{"formula": "bare a-InGaZnO4 surface", "case": "surface Zn atom (bonded to 2 O, and to C of the adsorbate; 2.9 Å below the adsorbate-free surface's top heavy atom) beside intact adsorbed hexafluorobutadiene, adsorbed at an areal density of 0.86/nm²", "xc": "PBEsol ΔSCF on r2SCAN+rVV10 geometries", "remark": "its lab check passed, but had no case like this; one small patch, and a learned potential made the glass; its calibration, in a metal, may not carry over; a bond of the surface opens", "Zn 2p3/2 XPS binding energy referred to the vacuum level of the surface before adsorption and calibrated to a single measured peak [eV]": 1027.44}
{"formula": "hydroxylated wurtzite ZnO(0001), with 5.6 bridging OH per nm²", "case": "surface Zn atom (bonded to 3 O, and to Cl of the adsorbate; 1.4 Å below the adsorbate-free surface's top heavy atom) beside intact adsorbed MoO2Cl2, coverage 0.92 per nm²", "xc": "PBEsol ΔSCF on r2SCAN+rVV10 geometries", "remark": "its lab check passed, but had no case like this; the slab has an unscreened polarization field; partly dissociated, with a bond stretched by over 18%; the slab's own field lowers the top's lines by roughly 0.2 eV against the substrate's; its calibration, in a metal, may not carry over; a bond of the surface opens", "Zn 2p3/2 XPS binding energy referred to the vacuum level of the surface before adsorption and calibrated to a single measured peak [eV]": 1024.71}
{"formula": "low-cristobalite SiO2 (101) facet terminated by single silanols at 4.9/nm²", "case": "Zn atom (in C6H18HfN3OZn; bonded to O and N, and to 2 O of the surface) of the adsorbed product of the step Zn-O-H* + Hf(NMe2)4 → Zn-O-Hf(NMe2)3* + HNMe2 (earlier: ZnMe2 binds at O-H and loses Me as CH4, then H2O replaces the grafted group's Me with OH, releasing CH4), adsorbed at an areal density of 0.61/nm²", "xc": "r2SCAN ΔSCF on r2SCAN+rVV10 geometries", "remark": "its lab check passed, but had no case like this; its calibration, in a metal, may not carry over; the product may have lower forms", "Zn 2p3/2 XPS binding energy referred to the vacuum level of the surface before adsorption and calibrated to a single measured peak [eV]": 1027.43}
{"formula": "gaseous diethylzinc (ZnEt2)", "case": "Zn atom (bonded to 2 C), isolated, in vacuum", "xc": "HSE06 ΔSCF on r2SCAN+rVV10 geometries", "remark": "its lab check passed, but lacked some of these elements; its calibration, in a metal, may not carry over", "Zn 2p3/2 binding energy (referenced to the vacuum level, calibrated to one measured line) [eV]": 1028.41}
{"formula": "Al2O3 (amorphous, 7.2 surface OH per nm²)", "case": "Zn atom (in C2H5Zn; bonded to C, and to 3 O of the surface) of reacted ZnEt2 (split into C2H5Zn (on O) and C2H5 (on Al)), adsorbed at an areal density of 0.45/nm²", "xc": "PBEsol ΔSCF on r2SCAN+rVV10 geometries", "remark": "its lab check passed, but had no case like this; one small patch, and a learned potential made the glass; the surface is metastable, as it has a lower form; its calibration, in a metal, may not carry over; other products may be lower", "Zn 2p3/2 XPS binding energy referred to the vacuum level of the surface before adsorption and calibrated to a single measured peak [eV]": 1026.64}
{"formula": "gaseous dimethylzinc (ZnMe2)", "case": "Zn atom (bonded to 2 C), isolated, in vacuum", "xc": "r2SCAN ΔSCF on r2SCAN+rVV10 geometries", "remark": "its lab check passed, but lacked some of these elements; its calibration, in a metal, may not carry over", "Zn 2p3/2 binding energy (referenced to the vacuum level, calibrated to one measured line) [eV]": 1028.69}
{"formula": "clean Ir(111) surface", "case": "Zn atom (in CH3Zn; bonded to C, and to 3 Ir of the surface) of reacted ZnMe2 (split into CH3Zn (on Ir) and CH3 (on Ir)), adsorbed at an areal density of 0.98/nm²", "xc": "PBEsol ΔSCF on r2SCAN+rVV10 geometries", "remark": "its lab check passed, but had no case like this; its calibration, in a metal, may not carry over; other products may be lower", "BE(Zn 2p3/2) relative to the Fermi edge with single-line experimental calibration [eV]": 1020.78}
{"formula": "a-Al2O3 on a-InGa3Zn2O8", "case": "mean line of the regular Zn atoms inside the amorphous InGa3Zn2O8 in a stack", "xc": "HSE06 ΔSCF", "remark": "one small model of the interface", "Zn 2p3/2 binding energy relative to the valence band maximum of amorphous InGa3Zn2O8, calibrated to one measured peak [eV]": 1019.13}